Relaxed structures from a DFT study of these cases:
- bis(ethylcyclopentadienyl)ruthenium adsorbed on a full inhibitor layer of pyrrole (bound by pyrrole → C4H4N* + ½ H2; 3.9 per nm²) on bare TiN(100)
- the reaction [C4H4N]* + Ru(EtCp)2 → EtCp* + [C4H4N]Ru(EtCp)* (Ru(EtCp)2 = bis(ethylcyclopentadienyl)ruthenium) at a full inhibitor layer of pyrrole (bound by pyrrole → C4H4N* + ½ H2; 3.9 per nm²) on bare TiN(100)
- bis(ethylcyclopentadienyl)ruthenium adsorbed on a full inhibitor layer of pyrrole (bound by pyrrole → C4H4N* + ½ H2; 3.9 per nm²), less one molecule per cell, on bare TiN(100)

They can include metastable forms and reference structures, such as a clean host or a free molecule. Learned potentials proposed many of the starting structures, and made any amorphous part.

A slab (C42H46N87RuTi80), relaxed in r2SCAN+rVV10 with the first 80 atoms held:
256
Lattice="13.3585 0 0 0 13.3585 0 0 0 30" pbc="T T F"
N 0 0 6
N 6.679 0 6
Ti 4.676 0.668 6
Ti 11.355 0.668 6
N 2.672 1.336 6
N 9.351 1.336 6
Ti 0.668 2.004 6
Ti 7.347 2.004 6
N 5.343 2.672 6
N 12.023 2.672 6
Ti 3.34 3.34 6
Ti 10.019 3.34 6
N 1.336 4.008 6
N 8.015 4.008 6
Ti 6.011 4.676 6
Ti 12.691 4.676 6
N 4.008 5.343 6
N 10.687 5.343 6
Ti 2.004 6.011 6
Ti 8.683 6.011 6
N 0 6.679 6
N 6.679 6.679 6
Ti 4.676 7.347 6
Ti 11.355 7.347 6
N 2.672 8.015 6
N 9.351 8.015 6
Ti 0.668 8.683 6
Ti 7.347 8.683 6
N 5.343 9.351 6
N 12.023 9.351 6
Ti 3.34 10.019 6
Ti 10.019 10.019 6
N 1.336 10.687 6
N 8.015 10.687 6
Ti 6.011 11.355 6
Ti 12.691 11.355 6
N 4.008 12.023 6
N 10.687 12.023 6
Ti 2.004 12.691 6
Ti 8.683 12.691 6
Ti 0 0 8.112
Ti 6.679 0 8.112
N 4.676 0.668 8.112
N 11.355 0.668 8.112
Ti 2.672 1.336 8.112
Ti 9.351 1.336 8.112
N 0.668 2.004 8.112
N 7.347 2.004 8.112
Ti 5.343 2.672 8.112
Ti 12.023 2.672 8.112
N 3.34 3.34 8.112
N 10.019 3.34 8.112
Ti 1.336 4.008 8.112
Ti 8.015 4.008 8.112
N 6.011 4.676 8.112
N 12.691 4.676 8.112
Ti 4.008 5.343 8.112
Ti 10.687 5.343 8.112
N 2.004 6.011 8.112
N 8.683 6.011 8.112
Ti 0 6.679 8.112
Ti 6.679 6.679 8.112
N 4.676 7.347 8.112
N 11.355 7.347 8.112
Ti 2.672 8.015 8.112
Ti 9.351 8.015 8.112
N 0.668 8.683 8.112
N 7.347 8.683 8.112
Ti 5.343 9.351 8.112
Ti 12.023 9.351 8.112
N 3.34 10.019 8.112
N 10.019 10.019 8.112
Ti 1.336 10.687 8.112
Ti 8.015 10.687 8.112
N 6.011 11.355 8.112
N 12.691 11.355 8.112
Ti 4.008 12.023 8.112
Ti 10.687 12.023 8.112
N 2.004 12.691 8.112
N 8.683 12.691 8.112
Ti 4.681 0.7 10.236
Ti 11.357 0.659 10.229
Ti 0.664 2.006 10.218
Ti 7.341 1.999 10.226
Ti 3.349 3.335 10.227
Ti 10.018 3.323 10.239
N 8.018 4.004 10.248
Ti 6.005 4.638 10.234
Ti 12.685 4.694 10.229
N 4.012 5.351 10.247
Ti 1.993 6.018 10.203
Ti 8.694 6.024 10.201
N 0 6.688 10.25
N 6.677 6.667 10.247
Ti 11.358 7.34 10.219
Ti 4.688 7.38 10.237
Ti 0.671 8.692 10.227
Ti 7.353 8.676 10.221
N 12.023 9.359 10.248
Ti 3.326 10.019 10.227
Ti 10.011 10.012 10.234
N 8.014 10.686 10.248
Ti 6.003 11.318 10.238
Ti 12.709 11.372 10.228
N 4.006 12.029 10.25
Ti 1.98 12.679 10.229
Ti 8.689 12.709 10.209
N 6.674 13.348 10.25
N 13.356 0.008 10.258
N 2.667 1.333 10.258
N 9.352 1.336 10.262
N 5.342 2.669 10.257
N 12.024 2.675 10.255
N 1.337 4.015 10.256
N 10.683 5.337 10.254
N 2.673 8.015 10.25
N 9.357 8.015 10.262
N 5.343 9.349 10.254
N 1.335 10.688 10.254
N 10.685 12.017 10.255
Ti 4.022 5.337 12.241
N 8.663 5.967 12.218
Ti 12.027 9.362 12.238
Ti 4.01 12.02 12.24
N 11.356 0.67 12.293
Ti 2.649 1.36 12.275
N 7.352 1.999 12.328
N 0.688 2.058 12.268
Ti 12.041 2.671 12.282
N 3.322 3.355 12.337
Ti 8.007 3.992 12.254
Ti 1.337 4.053 12.293
N 12.668 4.682 12.332
Ti 10.665 5.341 12.311
N 2.042 6.019 12.252
Ti 6.702 6.673 12.256
N 11.38 7.366 12.301
Ti 2.663 8.008 12.266
N 0.658 8.688 12.318
N 7.373 8.666 12.309
N 3.339 10.019 12.326
Ti 8.009 10.665 12.254
Ti 10.65 12.027 12.296
N 2.006 12.702 12.311
N 8.648 12.66 12.256
Ti 6.696 13.356 12.256
N 4.668 0.656 12.358
Ti 9.378 1.344 12.42
N 10.017 3.329 12.385
N 6.015 4.672 12.367
Ti 13.345 6.684 12.398
N 4.677 7.334 12.36
Ti 9.378 8.025 12.409
Ti 5.34 9.334 12.45
N 10.015 10.012 12.393
N 6.009 11.356 12.36
N 12.682 11.364 12.368
Ti 13.347 13.353 12.419
Ti 5.324 2.656 12.476
Ti 1.332 10.698 12.473
N 0.024 0.534 14.42
N 9.433 0.774 14.446
N 0.411 6.456 14.425
N 9.405 7.32 14.402
N 5.198 2.604 14.519
N 5.496 9.261 14.488
N 1.414 10.72 14.495
H 0.157 4.333 14.578
H 11.309 6.347 14.641
H 11.125 12.81 14.629
H 11.562 1.646 14.715
C 10.23 6.234 14.674
C 0.797 5.178 14.782
H 7.363 7.702 14.845
H 3.537 10.562 14.808
H 6.55 11.084 14.838
C 10.054 12.932 14.77
H 4.816 0.535 14.934
C 12.626 1.583 14.91
H 5.483 4.682 14.924
C 8.175 6.988 14.882
H 4.557 7.403 14.936
H 1.212 8.377 14.932
H 2.011 13.242 14.862
C 1.258 0.646 15.01
C 8.196 0.726 15.028
H 7.515 1.562 14.955
C 1.321 7.303 15.009
H 12.704 10.895 15.025
C 4.934 1.528 15.341
C 5.282 3.706 15.339
C 9.502 5.24 15.331
C 5.102 8.246 15.327
C 6.175 10.17 15.267
C 2.57 10.726 15.257
C 0.364 10.83 15.38
C 8.185 5.716 15.457
C 1.92 5.218 15.598
C 9.213 12.155 15.56
H 9.9 4.314 15.723
C 2.25 6.578 15.748
C 8.022 12.894 15.721
C 0.003 2.302 15.843
H 10.673 9.303 15.796
C 1.283 1.72 15.89
H 2.419 4.371 16.045
H 7.367 5.225 15.958
H 9.46 11.21 16.024
H 7.159 12.632 16.315
H 13.001 3.127 16.439
H 3.027 7.001 16.364
H 2.12 2.002 16.511
C 5.511 8.507 16.618
C 6.205 9.742 16.58
C 2.25 10.842 16.593
C 4.872 1.938 16.655
C 5.09 3.339 16.655
C 10.76 8.771 16.731
C 0.838 10.906 16.671
H 12.967 8.617 17.013
H 8.624 8.393 17.289
C 11.976 8.391 17.37
H 6.669 10.255 17.41
H 2.956 10.858 17.409
H 4.689 1.305 17.51
H 5.106 3.998 17.511
H 5.337 7.886 17.484
C 9.673 8.279 17.515
H 0.227 10.974 17.557
H 11.453 12.427 17.815
H 1.125 7.618 18.502
H 8.902 11.895 18.501
C 10.228 7.599 18.64
C 11.656 7.664 18.559
Ru 10.825 9.696 18.702
C 11.132 11.864 18.679
C 9.781 11.582 19.044
H 12.759 5.973 19.208
H 9.663 7.106 19.418
C 12.641 7.028 19.489
C 0.648 7.703 19.481
H 0.551 8.767 19.708
C 11.978 11.282 19.672
H 13.057 11.335 19.702
H 1.315 7.249 20.216
C 9.799 10.827 20.257
H 12.226 7.026 20.502
C 11.162 10.637 20.655
H 8.93 10.462 20.782
H 10.495 8.161 21.697
H 12.639 9.532 21.692
C 11.66 9.973 21.9
C 10.721 8.911 22.457
H 11.829 10.742 22.664
H 9.775 9.348 22.783
H 11.167 8.41 23.317
